| compound | space group | system | method | calculated energy gap [eV] |
|---|---|---|---|---|
| Ca2MoO5 | C2 | (100) surface, 4.3 Å film | HSEsol | 3.94 |